DFT results

Cd3SbBr3 [Pm-3m], (111) in-plane biaxial strain of -3.6%
functional: PET-MAD-S 1.6 (machine-learned potential)
energy relative to the unstrained structure: 14.18 meV atom⁻¹
half-trace of the in-plane stress tensor (compression negative): -2.305 GPa

PuIn3 [P4/mmm], +2.4% biaxial strain in the (001) plane, other dimensions held
functional: PBEsol
remark: not the ground state; doubtful
energy relative to the unstrained structure: 11.94 meV atom⁻¹

MoWSi4 [P4/nmm], (001) biaxial strain, ε_∥ = +2%, ε_⊥ = 0
functional: SevenNet-l3i5 (machine-learned potential)
energy relative to the unstrained structure: 16.32 meV atom⁻¹
half-trace of the in-plane stress tensor (compression negative): 9.149 GPa

CoNiFeCu [Pmm2], +3% biaxial strain in the (001) plane, other dimensions held
functional: CHGNet 0.3.0 (machine-learned potential)
energy relative to the unstrained structure: 16.95 meV atom⁻¹
half-trace of the in-plane stress tensor (compression negative): 7.867 GPa

MgGa2SSe3 [P1], +1% uniaxial strain along [001]
functional: PET-OMAD-S (machine-learned potential)
energy relative to the unstrained structure: 0.397 meV atom⁻¹
uniaxial tensile stress (negative in compression): 0.526 GPa

TlAlPo2 [I4/mcm], +1.5% biaxial strain in the (001) plane
functional: PET-MAD-S 1.6 (machine-learned potential)
energy relative to the unstrained structure: 1.778 meV atom⁻¹
half-trace of the in-plane stress tensor (compression negative): 0.554 GPa

HfZrIr6B [F-43m], (001) in-plane biaxial strain of +1.5%
functional: SevenNet-0 (machine-learned potential)
energy relative to the unstrained structure: 6.529 meV atom⁻¹
half-trace of the in-plane stress tensor (compression negative): 4.600 GPa

Na4K2I5Cl [C2/m], sheared by +2.4% between the [010] and [001] axes
functional: PET-OMat-S+D3(BJ) (machine-learned potential)
energy relative to the unstrained structure: 0.550 meV atom⁻¹
stress in shear: 0.218 GPa

Ga2B2P3Sb [R3m], (0001) biaxial strain, ε_∥ = +4.5%, ε_⊥ = 0
functional: PBEsol
energy relative to the unstrained structure: 48.19 meV atom⁻¹
half-trace of the in-plane stress tensor (compression negative): 8.989 GPa

Sr4SeTe3 [Cmmm], +1.2% uniaxial strain parallel to [100]
functional: PET-MAD-S 1.6 (machine-learned potential)
energy relative to the unstrained structure: 0.808 meV atom⁻¹
uniaxial tensile stress (negative in compression): 0.603 GPa

GaAl7P2As6 [Pm], (100) in-plane biaxial strain of +1%
functional: PET-MAD-S 1.6+D3(BJ) (machine-learned potential)
energy relative to the unstrained structure: 1.822 meV atom⁻¹
half-trace of the in-plane stress tensor (compression negative): 1.294 GPa

AuCu I, (100) in-plane biaxial strain of -3%
functional: HSE06
remark: doubtful
energy relative to the unstrained structure: 16.77 meV atom⁻¹